Simulation summary

Gd3As2Te (P-3m1) (temperature: 300, mass of: As, mass: 127.6) was studied in Boltzmann equation in r²SCAN, with As's mass set to 127.6 (remark: without scattering by electrons or spins; metallic, and in good metals electrons carry most of the heat; the lattice part leaves out scattering by electrons, so may be too high), where its orientation-averaged phonon thermal conductivity at 300 K from the Boltzmann transport equation using r²SCAN and a modified mass for one element equals 11.93 W/m-K, its phonon thermal conductivity κph in the highest-κ direction at 300 K, from the Boltzmann equation with r2SCAN and a modified mass for one element equals 12.58 W/m-K, its lowest directional κL at 300 K (r2SCAN, phonon BTE, mass of one element altered) equals 10.63 W/m-K, its ratio of maximum to minimum directional lattice thermal conductivity at 300 K from the Boltzmann transport equation with r2SCAN and an altered atomic mass for one element equals 1.18, its direction-averaged κL at 300 K without isotope scattering (r2SCAN phonon BTE, modified atomic mass for one element) equals 12.54 W/m-K and its lattice thermal conductivity along the a axis at 300 K from the Boltzmann transport equation in r2SCAN with the atomic mass of one element changed equals 12.58 W/m-K.